Simulation summary

Crystal & Symmetry & System & Method & Remark & Result \\
\hline
Ba$_2$PCl & R$\bar{3}$m & - & r2SCAN+rVV10 & - & one-dimensional r.m.s. amplitude of vibration of barium atoms at 0 K 0.041 angstrom; one-dimensional r.m.s. amplitude of vibration of phosphorus atoms at 0 K 0.057 angstrom; one-dimensional r.m.s. amplitude of vibration of chlorine atoms at 0 K 0.067 angstrom \\
L12 Tl$_3$La & - & - & DFT-r2SCAN & - & (1/ρ)(dρ/dT) at 300 K 0.34 % per K; electrical resistivity at 77 K 5.1 uOhm cm; lowest 8 nm nanowire resistivity among the three axes at 300 K 39 uOhm cm; 300 K current-weighted mean free path of conduction electrons 6.5 nm; Drude relaxation time at 300 K 6.8 fs; κ$_e$ (Wiedemann–Franz, 300 K) 33 W/mK \\
BiLaCaSrO$_6$ & Pc & - & DFT-r2SCAN & signs depend on the cell's orientation & r13 (electronic contribution) 0.33 pm/V; r23 (electronic contribution) -0.47 pm/V; r11 (electronic contribution) 0.27 pm/V; r31 (electronic contribution) -0.10 pm/V; r42 (electronic contribution) -0.48 pm/V; r51 (electronic contribution) 0.35 pm/V \\
Ca$_4$SbNTe & Cmcm & 300 K & r2SCAN+rVV10 & - & frequency below which phonons contribute 50% of κ$_L$ 48 cm-1; frequency below which phonons contribute 90% of κ$_L$ 173 cm-1 \\